Simulation summary

- Ga5AlN6 [R3], biaxially strained by -2.4% in the (0001) plane: r2SCAN mean electron mass 0.22 m_e
- TaSbO5 [I4mm], at 2 gigapascals: r2SCAN change in volume -1.499 %